Computed values

ordered Al0.5Ga0.5N (P3m1, #156), under biaxial strain of -3% in the (11-20) plane by r2SCAN (remark: without LO-TO splitting) → top optical phonon 760 cm⁻¹
MnFeCo6 (P4/mmm, #123) by MEAM (force field) → volume 11 Å³ per atom
Ir3ZnN (Pm-3m, #221) by PBE → density of states within about 0.2 eV of the Fermi level 0.786 states/eV per atom
macedonite (lead(II) titanate), under biaxial strain of +2.4% in the (001) plane by PBEsol+U → theoretical smallest direct gap 2.164 eV
ordered Al0.5In0.5AuSb2 (P222, #16), in the unit cell of AlInGa2Sb4 by LDA → density of states within about 0.2 eV of the Fermi level 0.519 states/eV per atom
Ta2VN3 (P-62m, #189) by LDA (remark: doubtful: it includes the strain energy of another functional's geometry) → energy of formation -1.6 eV per atom
InScO3 (Cm, #8), in the unit cell of InGaO3 by LDA → mean electron mass 0.37 electron masses
HfNbP2 (P-6m2) by PBEsol → theoretical band gap 0.0 eV